* ordered Sn0.25Si0.125Ge0.625 in Cm, +2% biaxial strain in the (001) plane: PET-MAD-S 1.6 (machine-learned potential) softest optical mode frequency at q = 0 (negative if unstable) 54.65 cm⁻¹
* Sc2CH2 in P-3m1: AM05 softest optical mode frequency at q = 0 (negative if unstable) 220.3 cm⁻¹
* copper(II) selenide (CuSe) in Pmmn: LDA softest optical mode frequency at q = 0 (negative if unstable) 59.65 cm⁻¹
* MgCo5 in P-62m: PBEsol softest optical mode frequency at q = 0 (negative if unstable) 114.9 cm⁻¹
* SnGeSe4 in C2/m, +1.5% biaxial strain in the (100) plane: PET-OMAD-S+D3(BJ) (machine-learned potential) (remark: doubtful: it relaxed to a cell whose proportions differ from the given one's by over 8%) softest optical mode frequency at q = 0 (negative if unstable) 64.38 cm⁻¹
* ordered MoGe0.5Si1.5 in Cm: MACE-MPA-0 (machine-learned potential) softest optical mode frequency at q = 0 (negative if unstable) 171.3 cm⁻¹
* Zr2RhP in Amm2: PET-OMat-S (machine-learned potential) softest optical mode frequency at q = 0 (negative if unstable) 123.1 cm⁻¹
* AlIn3P2Sb2 in Pmm2: PET-MAD-S 1.6 (machine-learned potential) softest optical mode frequency at q = 0 (negative if unstable) 37.10 cm⁻¹, Tr(κ_L)/3 at 300 K 10.63 W/mK, isotropic average of the lattice thermal conductivity tensor at 300 K in the absence of isotopic disorder 10.69 W/mK